Simulation summary

the reaction cyclo[C(CH2CH2)CHCHCHCH]* + O* → cyclo[C(CHCH2)CHCHCHCH]* + OH* on Ru(10-11) / harmonic transition-state theory on r²SCAN+rVV10//rev-vdW-DF2 (remark: the same calculation in rev-vdW-DF2 missed its lab check on barriers; only an estimate, as no saddle converged) / log10 k_fwd (s⁻¹ per site, unit coverages) at 200 °C: 2.4 / log10 k_fwd (s⁻¹ per site, unit coverages) at 300 °C: 4.3 / log10 k_fwd (s⁻¹ per site, unit coverages) at 400 °C: 5.6 / log10 of the reverse rate constant in s⁻¹ at 300 °C, per site at unit coverages: 1.7
the reaction Rh(cod)(Cp)* → Rh(cyclo[CCHCHCHCH])(cod)* + H* on Rh(111), cod: 1,5-cyclooctadiene / harmonic transition-state theory on optB88-vdW//rev-vdW-DF2 (remark: the same calculation in rev-vdW-DF2 missed its lab check on barriers) / lg(k_fwd/s⁻¹) at 200 °C: 9.2 / lg(k_fwd/s⁻¹) at 300 °C: 9.8 / lg(k_fwd/s⁻¹) at 400 °C: 10.3 / log10 of the reverse rate constant in s⁻¹ at 300 °C, per site at unit coverages: -7.4 / log10 of the reaction probability per gas-surface collision at 300 °C: 0.0
the reaction HMe-amd* → Me-amd* + H* on Al/Ni-terminated NiAl(110), HMe-amd: N,N'-dimethylacetamidine, Me-amd: N,N'-dimethylacetamidinate / harmonic transition-state theory on optB88-vdW//rev-vdW-DF2 (remark: the same calculation in rev-vdW-DF2 missed its lab check on barriers) / lg(k_fwd/s⁻¹) at 200 °C: 10.7 / lg(k_fwd/s⁻¹) at 300 °C: 11.4 / lg(k_fwd/s⁻¹) at 400 °C: 11.9 / log10 of the reverse rate constant in s⁻¹ at 300 °C, per site at unit coverages: 5.0 / log10 of the reaction probability per gas-surface collision at 300 °C: 0.0
elementary step SiF2(CH3)2* + * → SiF2CH3* + CH3* on Mo(110) / harmonic transition-state theory on optB88-vdW//rev-vdW-DF2 (remark: the same calculation in rev-vdW-DF2 missed its lab check on barriers; DFT didn't follow the whole path) / lg(k_fwd/s⁻¹) at 200 °C: 3.7 / lg(k_fwd/s⁻¹) at 300 °C: 4.9 / lg(k_fwd/s⁻¹) at 400 °C: 5.8 / log10 of the reverse rate constant in s⁻¹ at 300 °C, per site at unit coverages: -2.1 / log10 of the reaction probability per gas-surface collision at 300 °C: -6.5
dissociation of adsorbed CH3 into adsorbed CH2 and an adsorbed H atom on Si-terminated PtSi(011) (axes b < a < c) / harmonic transition-state theory on rev-vdW-DF2 (remark: this method missed its lab check on barriers) / lg(k_fwd/s⁻¹) at 200 °C: -6.5 / lg(k_fwd/s⁻¹) at 300 °C: -3.2 / lg(k_fwd/s⁻¹) at 400 °C: -0.9 / log10 of the reverse rate constant in s⁻¹ at 300 °C, per site at unit coverages: 4.3
CH2* dissociation to CH* + H* over Si-terminated TiSi(210) (lattice constants b < c < a) / harmonic transition-state theory on optB88-vdW//rev-vdW-DF2 (remark: the same calculation in rev-vdW-DF2 missed its lab check on barriers) / lg(k_fwd/s⁻¹) at 200 °C: 3.7 / lg(k_fwd/s⁻¹) at 300 °C: 5.4 / lg(k_fwd/s⁻¹) at 400 °C: 6.6 / log10 of the reverse rate constant in s⁻¹ at 300 °C, per site at unit coverages: 7.2
the reaction H2* + F* → HF* + H* on Ir(111) / harmonic transition-state theory on rev-vdW-DF2 (remark: this method missed its lab check on barriers; a stray imaginary mode, so a lower structure may lie near; no saddle was found on the path) / log10 k_fwd (s⁻¹ per site, unit coverages) at 200 °C: 13.0 / log10 k_fwd (s⁻¹ per site, unit coverages) at 300 °C: 13.1 / log10 k_fwd (s⁻¹ per site, unit coverages) at 400 °C: 13.1 / log10 of the reverse rate constant in s⁻¹ at 300 °C, per site at unit coverages: 7.7
the reaction CH3CH2CH2* → CH3CHCH2* + H* on Al-terminated RuAl(100) / harmonic transition-state theory on optB88-vdW//rev-vdW-DF2 (remark: the same calculation in rev-vdW-DF2 missed its lab check on barriers) / lg(k_fwd/s⁻¹) at 200 °C: 3.2 / lg(k_fwd/s⁻¹) at 300 °C: 4.9 / lg(k_fwd/s⁻¹) at 400 °C: 6.1 / log10 of the reverse rate constant in s⁻¹ at 300 °C, per site at unit coverages: 7.4
reaction Mo(CH3C(CH2)(CH3)N)* → Mo* + CH3C(CH2)(CH3)N* on Mo/Si-terminated tetragonal MoSi2(110) / harmonic transition-state theory on optB88-vdW//rev-vdW-DF2 (remark: the same calculation in rev-vdW-DF2 missed its lab check on barriers; the saddle has no imaginary mode on a rigid slab) / lg(k_fwd/s⁻¹) at 200 °C: 2.0 / lg(k_fwd/s⁻¹) at 300 °C: 3.9 / lg(k_fwd/s⁻¹) at 400 °C: 5.2 / log10 of the reverse rate constant in s⁻¹ at 300 °C, per site at unit coverages: 4.0
CH3NCH2* → CH3NCH* + H* on the Al-terminated θ-CuAl2(001) surface / harmonic transition-state theory on r²SCAN+rVV10//rev-vdW-DF2 (remark: the same calculation in rev-vdW-DF2 missed its lab check on barriers) / lg(k_fwd/s⁻¹) at 200 °C: 0.8 / lg(k_fwd/s⁻¹) at 300 °C: 3.1 / lg(k_fwd/s⁻¹) at 400 °C: 4.7 / log10 of the reverse rate constant in s⁻¹ at 300 °C, per site at unit coverages: 9.2 / log10 of the reaction probability per gas-surface collision at 300 °C: 0.0
splitting of SiF2CH3* into CH3* and SiF2* on the C54-TiSi2(111) surface with silicon as the outermost layer / harmonic transition-state theory on rev-vdW-DF2 (remark: this method missed its lab check on barriers) / lg(k_fwd/s⁻¹) at 200 °C: 4.4 / lg(k_fwd/s⁻¹) at 300 °C: 5.8 / lg(k_fwd/s⁻¹) at 400 °C: 6.7 / log10 of the reverse rate constant in s⁻¹ at 300 °C, per site at unit coverages: 8.7
the reaction CHOH* → COH* + H* on Si-terminated NbSi2(10-12) / harmonic transition-state theory on rev-vdW-DF2 (remark: this method missed its lab check on barriers; the surface itself rearranges) / lg(k_fwd/s⁻¹) at 200 °C: 7.6 / lg(k_fwd/s⁻¹) at 300 °C: 8.7 / lg(k_fwd/s⁻¹) at 400 °C: 9.4
loss of one O atom from adsorbed OCHNCHC(O)O to the Cu(111) surface, leaving OCHNCHCO* and O* / harmonic transition-state theory on RPBE//rev-vdW-DF2 / lg(k_fwd/s⁻¹) at 200 °C: 4.7 / lg(k_fwd/s⁻¹) at 300 °C: 6.2 / lg(k_fwd/s⁻¹) at 400 °C: 7.3 / log10 of the reverse rate constant in s⁻¹ at 300 °C, per site at unit coverages: 11.7
elementary step SiHF2* + * → SiF2* + H* on NiSi2(111) with Si termination / harmonic transition-state theory on rev-vdW-DF2 (remark: this method missed its lab check on barriers) / lg(k_fwd/s⁻¹) at 200 °C: 3.4 / lg(k_fwd/s⁻¹) at 300 °C: 4.9 / lg(k_fwd/s⁻¹) at 400 °C: 6.0 / log10 of the reverse rate constant in s⁻¹ at 300 °C, per site at unit coverages: 7.0
the reaction SiCl* + H* → HCl* + Si* on Ru/Si-terminated CsCl-type RuSi(110) / harmonic transition-state theory on rev-vdW-DF2 (remark: this method missed its lab check on barriers) / log10 k_fwd (s⁻¹ per site, unit coverages) at 200 °C: -2.9 / log10 k_fwd (s⁻¹ per site, unit coverages) at 300 °C: -0.1 / log10 k_fwd (s⁻¹ per site, unit coverages) at 400 °C: 1.8 / log10 of the reverse rate constant in s⁻¹ at 300 °C, per site at unit coverages: 11.8
reaction Ta((CH3)3CN)(N(CH3)2)3(NH2)* → Ta((CH3)3CN)(N(CH3)2)2(NH2)* + N(CH3)2* on N-terminated ε-TaN(10-11) / harmonic transition-state theory on rev-vdW-DF2 (remark: this method missed its lab check on barriers) / lg(k_fwd/s⁻¹) at 200 °C: 5.4 / lg(k_fwd/s⁻¹) at 300 °C: 6.5 / lg(k_fwd/s⁻¹) at 400 °C: 7.3 / log10 of the reverse rate constant in s⁻¹ at 300 °C, per site at unit coverages: -6.3
dissociation of adsorbed cyclo[CH2CH2CH2CH2CH2CH2] into cyclo[CH2CH2CH2CH2CH2CH]* and H* on Co(0001) / harmonic transition-state theory on optB88-vdW//rev-vdW-DF2 (remark: the same calculation in rev-vdW-DF2 missed its lab check on barriers) / lg(k_fwd/s⁻¹) at 200 °C: 3.6 / lg(k_fwd/s⁻¹) at 300 °C: 5.1 / lg(k_fwd/s⁻¹) at 400 °C: 6.2 / log10 of the reverse rate constant in s⁻¹ at 300 °C, per site at unit coverages: 8.5 / log10 of the reaction probability per gas-surface collision at 300 °C: -4.1
the reaction CH3C(CH3)NH* → CH3C(CH3)N* + H* on Al-terminated Al3Ta(110) / harmonic transition-state theory on RPBE//rev-vdW-DF2 (remark: a structure isn't fully relaxed; the program warned about an electronic state) / lg(k_fwd/s⁻¹) at 200 °C: 1.7 / lg(k_fwd/s⁻¹) at 300 °C: 3.7 / lg(k_fwd/s⁻¹) at 400 °C: 5.1 / log10 of the reaction probability per gas-surface collision at 300 °C: -8.0
TiHF3* + H* → TiF3* + H2* on Al-terminated Al3Ti(110) / harmonic transition-state theory on rev-vdW-DF2 (remark: this method missed its lab check on barriers; the saddle is only one stage's, and another may be higher; DFT didn't follow the whole path) / log10 k_fwd (s⁻¹ per site, unit coverages) at 200 °C: 4.5 / log10 k_fwd (s⁻¹ per site, unit coverages) at 300 °C: 6.1 / log10 k_fwd (s⁻¹ per site, unit coverages) at 400 °C: 7.2 / log10 of the reverse rate constant in s⁻¹ at 300 °C, per site at unit coverages: 8.6
reaction MoCp(NH)* → Mo(NH)* + (Cp)* on Mo/N-terminated β-Mo2N(001) / harmonic transition-state theory on RPBE//rev-vdW-DF2 (remark: the saddle has no imaginary mode on a rigid slab; close to its periodic image, so may depend on the cell's size; a much lower path may exist; DFT didn't follow the whole path) / lg(k_fwd/s⁻¹) at 200 °C: -13.5 / lg(k_fwd/s⁻¹) at 300 °C: -9.0 / lg(k_fwd/s⁻¹) at 400 °C: -5.8
the reaction Al(N(CH3)2)(acac)* → Al(N(CH3)2)* + acac* on Al/Co-terminated CoAl(110), acac: acetylacetonate / harmonic transition-state theory on optB88-vdW//rev-vdW-DF2 (remark: the same calculation in rev-vdW-DF2 missed its lab check on barriers; DFT didn't follow the whole path) / lg(k_fwd/s⁻¹) at 200 °C: 0.5 / lg(k_fwd/s⁻¹) at 300 °C: 2.6 / lg(k_fwd/s⁻¹) at 400 °C: 4.1 / log10 of the reverse rate constant in s⁻¹ at 300 °C, per site at unit coverages: 10.3
loss of one H atom from adsorbed CH2OH to the W(110) surface, leaving HCHO* and H* / harmonic transition-state theory on rev-vdW-DF2 (remark: this method missed its lab check on barriers) / lg(k_fwd/s⁻¹) at 200 °C: 9.4 / lg(k_fwd/s⁻¹) at 300 °C: 10.0 / lg(k_fwd/s⁻¹) at 400 °C: 10.5 / log10 of the reverse rate constant in s⁻¹ at 300 °C, per site at unit coverages: -1.8
the reaction AlH(CH3)2Br* → Al(CH3)2Br* + H* on Al/Sc-terminated Al3Sc(111) / harmonic transition-state theory on r²SCAN+rVV10//rev-vdW-DF2 (remark: the same calculation in rev-vdW-DF2 missed its lab check on barriers; only an estimate, as no saddle converged) / lg(k_fwd/s⁻¹) at 200 °C: 13.0 / lg(k_fwd/s⁻¹) at 300 °C: 13.1 / lg(k_fwd/s⁻¹) at 400 °C: 13.0 / log10 of the reverse rate constant in s⁻¹ at 300 °C, per site at unit coverages: 10.8